First-principles data

Within r²SCAN on HSE06 geometries, a Si monovacancy (VSi) in beta-Si3N4 (charge 0, spin 1, about Cs symmetry, nucleus: N with 3 Si at 1.73 to 1.74 Å, 2.73 Å from the atom with the most spin, mean of 2 alike) (remark: in a test radical the isotropic part was over 25% off the all-electron value) is found to have an a_iso(¹⁴N) of 2.27 MHz and a dipolar hyperfine coupling T of ¹⁴N (A∥ = A_iso + 2T) of 1.35 MHz.